Simulation summary

r²SCAN run on Sn4PbTe5 (I4/mmm), ε_biax = +1% in the (100) plane finished: unit-cell parameter c = 32.34 Å, ρ = 6.571 g/cm^3, average nearest-neighbor distance = 3.198 Å, shortest bond length from Te to its first coordination sphere = 3.187 Å, maximum first-shell Te–neighbour separation r_max = 3.291 Å, εzz (z normal to the (100) plane) = -0.612 %